Simulation summary

## non-crystalline InGaZnO4, O atom (bonded to 1 In, 1 Ga and 2 Zn; 3.48 Å from the defect) at interstitial H (charge +1; as a hydroxyl; nearest metals Ga at 2.4 Å, In at 2.5 Å, In at 2.7 Å, In at 2.9 Å and In at 3.0 Å)
r²SCAN results
remark: such values missed their lab check; a learned potential made the glass
C_Q (e²qQ/h) of ¹⁷O: 3.19 MHz
EFG asymmetry parameter η: 0.23